Computed values

| Crystal | Space group | System | Method | Remark | Energy relative to the P-1 order with 50% unlike pairs [meV/atom] |
|---|---|---|---|---|---|
| Sn<sub>3</sub>Ga<sub>2</sub>Cd<sub>2</sub> | #15 | P-1 chemical order, 75% hetero-pairs | PET-OMAD-S (machine-learned potential) | doubtful | -3.725 |